Simulation summary

- Ru(0001) (clean), band of the symmetric C-H stretch of CH3 bonded to Si (one mode per cell) at the reacting site before the step SiMe3* → SiMe2* + Me* (earlier: SiMe3(NMe2) dissociates at its bond to NMe2), in-plane cell area of 1.0 nm²: rev-vdW-DF2 average length of the bonds undergoing the stretching vibration 1.105 Å
- hydroxylated α-Al2O3(0001), with 15.3 bridging OH per nm², band of the O-H stretch of hydrogen-bonded OH bonded to two Al and Ti (the higher in wavenumber of 2 such; one mode per cell) at the reacting site after the step O-SiMe3* + TiCl4 → O-TiCl3* + SiMe3Cl (earlier: SiMe3(NMe2) binds at O-H and loses NMe2 as HNMe2), 1.4 nm² cell: DFT-PBEsol (remark: the product may have lower forms) average length of the bonds undergoing the stretching vibration 0.996 Å
- θ-TaN(0001), with a full layer of NH in the places of the next N, band of the symmetric Ta-N stretch of NH bonded to three Ta (mixed with the skeletal bend at NH bonded to three Ta; 11 modes per cell), 0.9 nm² cell: DFT-PBEsol (remark: an idealized termination) average length of the bonds undergoing the stretching vibration 2.093 Å
- α-cristobalite SiO2(101) with 4.9 single silanols per nm², band of the O-H stretch of weakly hydrogen-bonded OH bonded to Si (2 modes per cell) at the reacting site before the step O-SiMe3* + [AlMe2(OiPr)]2 → O-Al2Me3(OiPr)2* + SiMe4 (earlier: SiMe3(NMe2) binds at O-H and loses NMe2 as HNMe2), 1.6 nm² cell: r2SCAN+rVV10 average length of the bonds undergoing the stretching vibration 0.965 Å, longitudinal interatomic force constant (Cartesian IFC) of the bond 48.6 eV/Å², hydrogen-to-oxygen distance in the hydrogen bond 2.42 Å
- Co(0001) (clean), band of the symmetric Mo-F stretch of F bonded to Co and Mo (one mode per cell) at the reacting site after the step MoF6 → MoF5* + F*, in-plane cell area of 0.8 nm²: r2SCAN+rVV10 (remark: the product may have lower forms) average length of the bonds undergoing the stretching vibration 1.940 Å, longitudinal interatomic force constant (Cartesian IFC) of the bond 14.5 eV/Å²
- Si0.5Ge0.5(100) bearing OH at the Si end and H at the Ge end of each dimer, zigzagging along the dimer row, band of the symmetric N-C stretch of CH3 bonded to N (3 modes per cell) at the reacting site after the step O-H* + Hf(NMe2)4 → O-Hf(NMe2)3* + HNMe2, in-plane cell area of 1.2 nm²: DFT-PBEsol (remark: one random arrangement of the alloy; the product may have lower forms) average length of the bonds undergoing the stretching vibration 1.445 Å
- Ir(111) covered by a quarter monolayer of fcc-hollow O in a (2×2) structure, band of the Ru-C stretch of CH bonded to two C and Ru (mixed with the skeletal bend at C bonded to three C and Ru; skeletal bend at CH bonded to two C and Ru; 5 modes per cell) at the reacting site after the step Ru(EtCp)2 → C14H17Ru* + H* (Ru(EtCp)2 dissociates at a C-H bond of an ethyl's CH3), in-plane cell area of 1.0 nm²: DFT-PBEsol (remark: the product may have lower forms) average length of the bonds undergoing the stretching vibration 2.165 Å
- hydroxylated monoclinic HfO2(-111), with 2.3 terminal OH and 2.3 bridging OH per nm², band of the antisymmetric Mo-F stretch of F bonded to Mo (one mode per cell) at the reacting site before the step O-MoF5* + H2O → O-MoF4(OH)* + HF (earlier: MoF6 binds at O-H and loses F as HF), 1.3 nm² cell: r2SCAN+rVV10 (remark: other bonds also changed, which the equation doesn't show) average length of the bonds undergoing the stretching vibration 1.846 Å, longitudinal interatomic force constant (Cartesian IFC) of the bond 23.7 eV/Å²
- β-phase Si3N4 (10-10) surface with areal densities of 4.5 NH2/nm² and 4.5 NH/nm², band of the Si-N stretch of NH2 bonded to Si (2 modes per cell) at the reacting site before the step N-H* + SiMe3(NMe2) → N-SiMe3* + HNMe2, in-plane cell area of 1.3 nm²: HSE06-D3(BJ) average length of the bonds undergoing the stretching vibration 1.727 Å
- zinc-blende ZnS(110) with 1 ML of H2S (one per surface Zn), one-third dissociated into SH and H, band of the less bonded S-H stretch of hydrogen-bonded SH2 bonded to Zn (the higher in wavenumber of 2 such; one mode per cell) at the reacting site after the step S-H* + SiMe3(NMe2) → S-SiMe3* + HNMe2, in-plane cell area of 1.2 nm²: rev-vdW-DF2 (remark: the product may have lower forms) average length of the bonds undergoing the stretching vibration 1.372 Å
- bare Al(111), band of the symmetric Ru-C stretch of CH bonded to two C and Ru (one mode per cell) at the reacting site after the step RuCp2 → Ru(C5H5)* + C5H5*, 1.1 nm² cell: r2SCAN+rVV10 (remark: the product may have lower forms) average length of the bonds undergoing the stretching vibration 2.260 Å, longitudinal interatomic force constant (Cartesian IFC) of the bond 4.2 eV/Å²
- Mo(110) (clean), band of the antisymmetric C-H stretch of CH3 bonded to Mo and Si (2 modes per cell) at the reacting site after the step SiHMe3 → SiMe3* + H*, in-plane cell area of 1.1 nm²: rev-vdW-DF2 (remark: the product may have lower forms) average length of the bonds undergoing the stretching vibration 1.103 Å